DFT results

formula & case & functional & remark & result \\
\hline
substitutional Ru on the W site in freestanding 2H-WSe$_2$ monolayer & - & r²SCAN+rVV10 with spin–orbit coupling & such values missed their lab check & (0/-) CTL above the VBM 1.37 eV; (0/-) CTL below the CBM 0.04 eV; position of the 0/-1 defect transition level relative to E$_{vac}$ -3.72 eV \\
aqueous Al(OH)F(H$_2$O)-OAl(OH)$_2$(H$_2$O) + HF + H$_3$O⁺ reaction (Al–O cleavage, Al$_2$O$_3$ cluster model) & pathway with the new ligand coordinating to the metal first, 3 additional explicit waters, preformed etchant complex at 1 mol/L & LC-ωPBE-D3(BJ)/SMD//B3LYP-D4 & this method missed its lab check; the metal has fewer neighbors than in many solids, so may react far more easily than its film; the metal may hold too few waters; ωB97M-V's barriers on metals are below measured ones; forms with a further bridge, which can be much lower, were left out & overall free-energy barrier ΔG‡ (25 °C, largest climb from the reactants or any earlier minimum) 52.7 kJ/mol; per-bond log10 TST rate (rate in s⁻¹) for 1 M preassociated etchant at T = 25 °C 3.6 \\